{"compound": "MgRh5", "space_group": "R32", "system": "+2.4% biaxial strain in the (0001) plane", "method": "WC", "average DOS within approximately ±0.2 eV of the Fermi level [states/eV per atom]": 1.482}
{"compound": "IO2F", "space_group": "Cc", "method": "SevenNet-0+D3(BJ) (machine-learned potential)", "V/N [Å³ per atom]": 16.3}
{"compound": "trigonal Li₂CaS₂", "space_group": "P3̄m1, trigonal", "method": "rev-vdW-DF2", "V/N [Å³ per atom]": 18.3}
{"compound": "trigonal Cd₂Hg₂Ba₃As₄", "space_group": "P3̄m1, trigonal", "method": "MACE-MPA-0 (machine-learned potential)", "lowest optical phonon frequency at Γ (imaginary shown as negative) [cm⁻¹]": 26.42}
{"compound": "monoclinic CuBeF₄", "space_group": "P2₁/c, monoclinic", "method": "PBEsol", "net magnetic moment μ [μB/atom]": 0.17}
{"compound": "tetragonal GaCuBe₂Se₄", "space_group": "I4̄2m, tetragonal", "method": "HSE06", "remark": "without LO-TO splitting", "highest-frequency Γ mode without LO–TO splitting [cm⁻¹]": 518}
{"compound": "tetragonal ordered Zr₀.₅Ti₀.₅Cu₂In", "space_group": "P4/mmm, tetragonal", "method": "PET-OMat-S (machine-learned potential)", "Hill shear modulus [GPa]": 46.90, "VRH-averaged elastic modulus E [GPa]": 123.7, "C11 [GPa]": 193.5, "C12 [GPa]": 50.09, "C13 [GPa]": 97.09, "C33 [GPa]": 149.1}
{"compound": "Rb2MoH4Br2", "space_group": "I4/mmm", "method": "PBEsol+SOC", "average DOS within approximately ±0.2 eV of the Fermi level [states/eV per atom]": 0.541, "highest spin moment of any atom [μB]": 1.741, "maximum absolute local orbital moment [μB]": 0.396}
{"compound": "tetragonal SnIrSr", "space_group": "P4/nmm, tetragonal", "method": "r2SCAN", "crystal density [g/cm^3]": 8.607, "mean nearest-neighbour distance [Å]": 2.882, "unit-cell edge length a [Å]": 4.511, "lattice parameter c [Å]": 7.557, "⟨d⟩ from the Ir site to its 4 NNs [Å]": 2.689}
{"compound": "triclinic SnHgNa₂Se₃S", "space_group": "P1, triclinic", "method": "r2SCAN", "aggregate compressional wave velocity VP [km s⁻¹]": 2.855, "transverse elastic wave velocity in the polycrystal [km s⁻¹]": 1.262, "θD^el [K]": 136.7}
{"compound": "orthorhombic ordered Nb₀.₅Ta₀.₅W₀.₅Mo₀.₅", "space_group": "Pmmm, orthorhombic", "method": "r2SCAN", "average DOS within approximately ±0.2 eV of the Fermi level [states/eV per atom]": 0.653, "average Fermi velocity [10⁵ m/s]": 7.167, "direction-averaged Drude plasma frequency [eV]": 7.954, "directionally averaged resistivity–mean free path product [10⁻¹⁶ Ω m²]": 6.997}
{"compound": "ZrIrPtZn", "space_group": "I-4m2", "method": "HSE06", "formation energy from the elements [eV/atom]": -0.95}
{"compound": "rhombohedral CdSiF₆", "space_group": "R3̄, rhombohedral", "system": "using the HgSiF₆ cell parameters", "method": "HSE03", "calculated band gap [eV]": 7.13}
{"compound": "SrMgZn2Ge2", "space_group": "P-3m1", "method": "PET-MAD-S 1.6 (machine-learned potential)", "remark": "without LO-TO splitting", "highest-frequency Γ mode without LO–TO splitting [cm⁻¹]": 225}
{"compound": "rock-salt barium telluride", "system": "at a pressure of 1 GPa", "method": "PBEsol", "remark": "without LO-TO splitting", "highest-frequency Γ mode without LO–TO splitting [cm⁻¹]": 102}
{"compound": "orthorhombic perovskite yttrium scandate", "method": "BLYP", "V/N [Å³ per atom]": 12.9}
{"compound": "cubic BiAuCaBa", "space_group": "F4̄3m, cubic", "method": "r2SCAN", "remark": "without LO-TO splitting", "highest-frequency Γ mode without LO–TO splitting [cm⁻¹]": 126}
{"compound": "Ba2CoGa", "space_group": "R3m", "system": "+0.5% uniaxial strain along [11-20]", "method": "r2SCAN+rVV10", "V/N [Å³ per atom]": 34.5}
{"compound": "tetragonal Zn₂Eu₃Ba", "space_group": "P4mm, tetragonal", "method": "PBEsol", "bulk modulus K [GPa]": 22}
{"compound": "Ni3AuIn8", "space_group": "Pm-3m", "method": "rSCAN", "remark": "doubtful: it includes the strain energy of another functional's geometry", "ΔH_mix relative to AuIn₂ (Fm3̄m) and NiIn₂ (Fm3̄m) [meV/atom]": 6.682}
{"compound": "rhombohedral graphite (carbon)", "space_group": "R3̄m, rhombohedral", "system": "applied [11̄00]–[112̄0] shear of +2.25%", "method": "GFN1-xTB (tight binding)", "remark": "without LO-TO splitting", "highest-frequency Γ mode without LO–TO splitting [cm⁻¹]": 1514, "measured": "unstrained C (diamond, Fd-3m): highest zone-centre phonon = 1332 cm⁻¹ (single crystal, Raman)"}
{"compound": "orthorhombic InCu₂Ba₂", "space_group": "Immm, orthorhombic", "method": "PBEsol", "remark": "doubtful", "lattice parameter c [Å]": 9.794, "mean nearest-neighbour distance [Å]": 2.928}
{"compound": "monoclinic IrRuTi₄Si₄", "space_group": "C2/m, monoclinic", "method": "PBEsol", "average DOS within approximately ±0.4 eV of the Fermi level [states/eV per atom]": 0.725, "Hill shear modulus [GPa]": 97.46, "VRH-averaged elastic modulus E [GPa]": 249.3, "max. Γ phonon freq. (computed cell) [cm⁻¹]": 516.5, "ΔH_mix relative to Ti₂IrSi₂ (Immm) and Ti₂RuSi₂ (Immm) [meV/atom]": -0.677, "νH": 0.279}
{"compound": "orthorhombic Zn₂Mg₃Cu", "space_group": "Amm2, orthorhombic", "method": "r2SCAN+D4", "average DOS within approximately ±0.2 eV of the Fermi level [states/eV per atom]": 0.290}